Within PET-OMat-S+D3(BJ) (machine-learned potential), a two-dimensional crystal of InSbSTe2 (space group R3m) (1 layer thick) is found to have an energy of cleavage of 0.40 J m⁻².

GeSb2Se2Te2 (space group R-3m) was studied in GGA-PBEsol, where its near-Fermi-level density of states (DOS, window half-width ≈ 0.2 eV) equals 0.118 states/eV per atom.

Within GGA-PBEsol, barium substituting for potassium in KNiPS4 (space group P42/mnm) (1 of 4 replaced) (remark: doubtful: the moment doesn't fit the electron count, so bands are partly filled on this k-mesh) is found to have a computed largest eigenvalue gap in the neighborhood of the Fermi level of 0.590 eV and a computed E_LUMO − E_HOMO of 0.000 eV.

Within DFT-LDA, Co3Al2Fe (space group P-3m1) is found to have a net magnetic moment μ of 0.84 μB per atom.

O substituting for N (site 1 of 5) in YSc2In2N5 (space group Imm2) (1 in 15) was studied in r2SCAN meta-GGA, where its lattice parameter a equals 3.280 Å, its b-axis length equals 4.693 Å, its unit-cell edge length c equals 16.34 Å, its mean dopant–neighbour distance over the 6 closest atoms equals 2.357 Å and its relative change in volume per atom equals 0.101 %.

Within GGA-PBE, Sc2InN3 (space group C2/m) (remark: doubtful: it includes the strain energy of another functional's geometry) is found to have an E_form of -1.11 eV atom⁻¹.

A neutral yttrium-site vacancy in LaYAl2O6 (space group R32) (40-site supercell, all Δμ = 0 relative to the elemental phases) was studied in PET-OMat-S+D3(BJ) (machine-learned potential), where its formation enthalpy equals 12.26 eV.

Within GGA-PBE, neutral antisite sulfur on the selenium sublattice (site 3 of 5) in Hf3SSe5 (space group P3m1) (36-site supercell, all Δμ = 0 relative to the elemental phases) (remark: doubtful: it includes the strain energy of another functional's geometry) is found to have a formation enthalpy of -0.46 eV.

A (100) slab of TiMoGe2Si2 (space group C2) (slab thickness = 6.3 Å) was studied in vdW-DF-cx (remark: doubtful: it includes the strain energy of another functional's geometry), where its surface energy per unit area equals 1.95 J m⁻².

Ge2Sb2Se3S2 (space group Cm) was studied in MACE-MPA-0 (machine-learned potential) (remark: doubtful: the cell and its end members may not have kept one structure), where its energy of mixing ΔE_mix (reference states: Ge2Sb2Se5 and Ge2Sb2S5, both in space group Cm) equals 7.487 meV atom⁻¹.

A (110) slab of rocksalt silver iodide (slab thickness = 10.6 Å) was studied in DFT-LDA, where its VBM depth below vacuum equals 5.04 eV.

Within GGA-PBEsol, a (0001) slab of LiAg2 (space group P-3m1) (slab thickness = 13.7 Å) (remark: doubtful: it includes the strain energy of another functional's geometry) is found to have a surface energy per unit area of 0.81 J m⁻².

Within PBEsol+D3(BJ), a two-dimensional crystal of In5GaSe4S2 (space group Cm) (1 layer thick) is found to have a computed E_g^dir of 1.633 eV.

Within WC, a (100) slab of SrPbHf2O6 (space group I-42m) (slab thickness = 11.4 Å) is found to have a VBM depth below vacuum of 5.58 eV.

Within r2SCAN meta-GGA, neutral antisite tungsten on the iridium sublattice in NbWIr2O8 (space group Cmmm) (supercell of 24 atoms) (remark: doubtful) is found to have a near-Fermi-level density of states (DOS, window half-width ≈ 0.4 eV) of 0.338 states/eV per atom.

Neutral antisite arsenic on the aluminum sublattice in Ga3AlAs4 (space group Amm2) (32-site supercell, all Δμ = 0 relative to the elemental phases) was studied in PET-OMat-S (machine-learned potential), where its formation enthalpy equals 2.17 eV.

A (10-10) slab of C14 TaCr2 (slab thickness = 4.2 Å) was studied in GGA-PBEsol (remark: doubtful), where its work function equals 4.42 eV.

Within PET-OMat-S (machine-learned potential), NiVTe4 (space group P21/m) is found to have a lowest optical phonon frequency at Γ (imaginary shown as negative) of 26.11 cm⁻¹.

Within GGA-PBEsol, the (100) surface of SiO2 (space group P21) (4.4 Å film) is found to have a mean nearest-neighbour distance of 1.632 Å, a slab thickness d between the centres of the outermost atoms of 2.266 Å and a minimum nearest-neighbour distance of 1.613 Å.

A neutral sulfur-site vacancy (site 3 of 4) in WMo3S8 (space group Pmm2) (supercell of 24 atoms) was studied in HSE06@PBE, where its computed largest eigenvalue gap in the neighborhood of the Fermi level equals 0.836 eV and its computed E_LUMO − E_HOMO equals 0.836 eV.

Li3TlTe3 (space group Pm-3m) was studied in r2SCAN meta-GGA, where its lattice parameter a equals 5.998 Å.

Within MACE-MPA-0 (machine-learned potential), TaPtS3Se (space group Pm) (remark: doubtful: it includes the strain energy of another functional's geometry) is found to have an E_form of -0.60 eV atom⁻¹.

Within DFT-LDA, cadmium substituting for silver in ReAg2Cl6 (space group R-3) (x_Cd = 25%) is found to have a computed largest eigenvalue gap in the neighborhood of the Fermi level of 0.437 eV and a computed E_LUMO − E_HOMO of 0.000 eV.

A (001) slab of FeB-type hafnium monosilicide (space group Pnma) (slab thickness = 10.4 Å) was studied in GGA-PBEsol, where its surface energy per unit area equals 2.58 J m⁻².